cubic ordered Al0.75Ga0.25P (P-43m, cubic) | MS2 | energy of mixing from AlP and GaP in the F-43m structure: 0.325 meV/atom
tetragonal ordered Al0.5Ga0.5P (P-4m2, tetragonal) | GFN1-xTB (tight binding) | energy of mixing from AlP and GaP in the F-43m structure: -46.37 meV/atom